Simulation summary

## (001) surface of anatase TiO₂, initially clean, following adsorption of 1.6 HBr nm⁻², 1.28 nm^2 surface supercell
r²SCAN+rVV10 results
remark: a rebuilt layer, which a real surface needn't reach; from a provisional projection; the starting surface has a lower form
ICOHP_avg,before of retained O–Ti back bonds for surface O that ends up bonded to 1 added H: -2.69 eV
mean ICOHP of the intact O–Ti back bonds after modification, for surface O bonded to 1 added H: -6.98 eV